Simulation summary

Crystal & Symmetry & System & Method & IP [eV] \\
\hline
K2AgNiBr6 & R-3 & (10-10) surface, 4.2 Å thick film & HSE06 & 7.05 \\
MgCd2S3 & Immm & (001) surface, 11.3 Å thick film & r2SCAN+rVV10 & 5.60 \\
Sr2PtNiO6 & R-3 & (11-20) surface, 11.1 Å thick film & r²SCAN & 5.59 \\
WAlO4 & P21/c & (001) surface, 10.0 Å thick film & HSE06 & 4.46 \\